Computed values

NaSm(SeO3)(SeO4) in P21/c; r2SCAN shifted to the HSE06 gap; refractive index n (λ → ∞): 1.80; high-frequency dielectric constant ε∞: 3.24; n(589 nm): 1.83; optical birefringence (λ → ∞): 0.109; refractive-index anisotropy at 589 nm: 0.116; Vd: 45
C10H10CdCl4N2 in C2/c; r2SCAN+rVV10 shifted to the HSE06 gap; refractive index n (λ → ∞): 1.87; high-frequency dielectric constant ε∞: 3.50; n(589 nm): 1.94; optical birefringence (λ → ∞): 0.319; refractive-index anisotropy at 589 nm: 0.364; Vd: 14
Ba2FeUO6 in Fm-3m; r2SCAN+U shifted to the HSE06 gap; refractive index n (λ → ∞): 2.13; high-frequency dielectric constant ε∞: 4.52; n(589 nm): 2.19; Vd: 25; direct absorption edge (α = 1 μm⁻¹): 4.13 eV; calculated offset of the absorption onset above the band gap: 1.35 eV
KAgZrF6 in P312; r2SCAN shifted to the HSE06 gap; refractive index n (λ → ∞): 1.45; high-frequency dielectric constant ε∞: 2.10; n(589 nm): 1.46; optical birefringence (λ → ∞): 0.022; refractive-index anisotropy at 589 nm: 0.023; Vd: 73
Ba5Re3O15F in P63cm; r2SCAN shifted to the HSE06 gap; refractive index n (λ → ∞): 1.98; high-frequency dielectric constant ε∞: 3.91; n(589 nm): 2.03; optical birefringence (λ → ∞): 0.080; refractive-index anisotropy at 589 nm: 0.095; Vd: 24
C4H4AgF4N2NbO in Cmce; r2SCAN+rVV10 shifted to the HSE06 gap; refractive index n (λ → ∞): 1.75; high-frequency dielectric constant ε∞: 3.05; n(589 nm): 1.79; optical birefringence (λ → ∞): 0.120; refractive-index anisotropy at 589 nm: 0.129; Vd: 24
SmDy2YN4 in P2/m; r2SCAN shifted to the HSE06 gap; refractive index n (λ → ∞): 3.16; high-frequency dielectric constant ε∞: 9.98; n(589 nm): 2.88; optical birefringence (λ → ∞): 0.012; refractive-index anisotropy at 589 nm: 0.009; direct absorption edge (α = 1 μm⁻¹): 1.05 eV
K3La3SnS8 in R-3m; r2SCAN+rVV10 shifted to the HSE06 gap; refractive index n (λ → ∞): 2.18; high-frequency dielectric constant ε∞: 4.76; n(589 nm): 2.34; optical birefringence (λ → ∞): 0.168; refractive-index anisotropy at 589 nm: 0.215; direct absorption edge (α = 1 μm⁻¹): 1.92 eV
Na2CaCoO4 in I-4; r2SCAN+U shifted to the HSE06 gap; refractive index n (λ → ∞): 2.00; high-frequency dielectric constant ε∞: 4.00; n(589 nm): 2.13; optical birefringence (λ → ∞): 0.400; refractive-index anisotropy at 589 nm: 0.503; Vd: 8.2
Rb2KUCl6 in C2/m; r2SCAN+U shifted to the HSE06 gap; refractive index n (λ → ∞): 1.62; high-frequency dielectric constant ε∞: 2.64; n(589 nm): 1.66; optical birefringence (λ → ∞): 0.008; refractive-index anisotropy at 589 nm: 0.009; Vd: 19
CsLiRhF6 in P312; r2SCAN shifted to the HSE06 gap; refractive index n (λ → ∞): 1.56; high-frequency dielectric constant ε∞: 2.42; n(589 nm): 1.60; optical birefringence (λ → ∞): 0.049; refractive-index anisotropy at 589 nm: 0.086; direct absorption edge (α = 1 μm⁻¹): 2.39 eV
brannerite-type CuV2O6 in C2/m; r2SCAN shifted to the HSE06 gap; refractive index n (λ → ∞): 2.31; high-frequency dielectric constant ε∞: 5.33; n(589 nm): 2.40; optical birefringence (λ → ∞): 0.225; refractive-index anisotropy at 589 nm: 0.257; Vd: 19
TlLa2NiO6 in P21/c; r2SCAN+U shifted to the HSE06 gap; refractive index n (λ → ∞): 2.44; high-frequency dielectric constant ε∞: 5.95; n(589 nm): 2.96; optical birefringence (λ → ∞): 0.225; refractive-index anisotropy at 589 nm: 0.537; direct absorption edge (α = 1 μm⁻¹): 2.04 eV
AgSe2O5 in C2/c; r2SCAN+rVV10 shifted to the HSE06 gap; refractive index n (λ → ∞): 2.35; high-frequency dielectric constant ε∞: 5.50; optical birefringence (λ → ∞): 0.505; refractive-index anisotropy at 589 nm: 0.935; direct absorption edge (α = 1 μm⁻¹): 1.72 eV; calculated offset of the absorption onset above the band gap: 0.04 eV
RbMgScSe3 in P21/m; r2SCAN+rVV10 shifted to the HSE06 gap; refractive index n (λ → ∞): 2.23; high-frequency dielectric constant ε∞: 4.99; n(589 nm): 2.38; optical birefringence (λ → ∞): 0.136; refractive-index anisotropy at 589 nm: 0.194; Vd: 10
Na2Co(PO4)F in P63/m; r2SCAN+U shifted to the HSE06 gap; refractive index n (λ → ∞): 1.58; high-frequency dielectric constant ε∞: 2.51; n(589 nm): 1.60; optical birefringence (λ → ∞): 0.004; refractive-index anisotropy at 589 nm: 0.005; Vd: 62